Simulation summary

Zn5HgSe6 (space group P1) by PET-OMat-S+D3(BJ) (machine-learned potential) (remark: doubtful: the cell and its end members may not have kept one structure) -> ΔE_mix vs. P3221 HgSe and P3221 ZnSe 19.79 meV per atom